Calculated properties

Sc2HfZr2Co2 (P1), ε_[100] = +2%, uniaxial by PBEsol → theoretical band gap 0.0 eV
Bi3S3O2 (I4/mmm) by HSE06+D3 → theoretical band gap 0.8 eV
FePd4Ni4 (I4/mmm) by PET-OMat-S (machine-learned potential) → lowest zone-center optical phonon frequency (negative if imaginary) 99.19 1/cm
Hg4Se3S (P-1) by MVS (remark: doubtful: the cells may differ in a second way, such as a distortion that only some of them made, so their differences needn't come from the stated change) → optical reflectance for 589 nm light 24.18 %
AuRhO2 (R-3m) by mBJ → theoretical band gap 1.1 eV
VPdS2 (P-6m2) by PBEsol+DMFT → theoretical band gap 0.0 eV
TiMoGe (Pnma), external pressure of 7.5 GPa by OFR2 → D(E) averaged from about 0.4 eV below to about 0.4 eV above EF 0.508 states/eV per atom
C15 PuNi2 (Fd-3m) by WC → spin polarisation near the Fermi level 83.70 %, maximum spin magnetic moment on a single atom 4.674 μ_B
LiSeAsS (Cm), (100) in-plane biaxial strain of -1% by r²SCAN → hole eff. mass (directional harmonic avg.) 0.091 m_e, median of the energy distribution of optical transitions 1.289 eV
C6H10Br2N2Pt (P21/c) by HSE06+D3 → CBM effective mass 3.71 m_e
Ba2Ga3Al4Ge (P-4m2), (001) in-plane biaxial strain of +4.5% by PET-MAD-S 1.6 (machine-learned potential) → atomic volume 24 A^3/atom
C15 TaV2 by HLE17 → D(E) averaged from about 0.2 eV below to about 0.2 eV above EF 1.420 states/eV per atom
Zr5S4 (I4/m), (001) in-plane biaxial strain of -0.75% by r²SCAN-L → theoretical band gap 0.0 eV
ZrTaSnTe6 (Cm) by rVV10 (remark: without LO-TO splitting) → highest phonon wavenumber at q = 0 (without LO–TO splitting) 193 1/cm
Lu4AsTe3 (Cmmm), external pressure of 1.5 GPa by HSE06 → D(E) averaged from about 0.2 eV below to about 0.2 eV above EF 0.313 states/eV per atom
Sc3Pd2Ag (P4/mmm) by r²SCAN → lattice parameter along the a axis 3.329 Å, lattice parameter c 10.08 Å, crystallographic density Dx 6.769 g cm⁻³, mean nearest-neighbour (NN) spacing 2.872 Å
AgAuCu4 (C2/m), ε_[010] = -1.5%, uniaxial by r²SCAN → D(E) averaged from about 0.4 eV below to about 0.4 eV above EF 0.267 states/eV per atom, strain energy 0.464 meV per atom, σ (uniaxial, tension positive) -0.624 GPa
AlB2-type CrB2 by PBEsol (remark: doubtful) → transverse sound velocity vt of the polycrystalline aggregate 5.063 km s⁻¹, Debye temperature from elastic constants 860.4 K [observed: Debye temperature 726 K]
Sr2VGeO6 (Fm-3m), +2.25% shear deformation between [001] and [110] by HSE06 → net spin moment 0.1 μ_B/atom
C2H18CdN2O12S2 (P-1), external pressure of 1.5 GPa by HSE06+D3(BJ) → theoretical band gap 6.6 eV
C30H10F6N2O4S2 (P21/c), external pressure of 4 GPa by MACE-MPA-0+D3(BJ) (machine-learned potential) → lowest zone-center optical phonon frequency (negative if imaginary) 42.27 1/cm
NbVInC (P-3m1) by LDA (remark: doubtful: it includes the strain energy of another functional's geometry) → ΔEf -0.5 eV atom⁻¹
Ag3AsO3 (R3c), +1.5% (0001) biaxial strain, out-of-plane dimension fixed by LDA → hole eff. mass (directional harmonic avg.) 1.240 m_e, strain energy 4.059 meV per atom, mean in-plane stress (negative in compression) 3.026 GPa
Mo4IrRhCu2 (P4/mmm) by HSE06 → ΔEf 0.1 eV atom⁻¹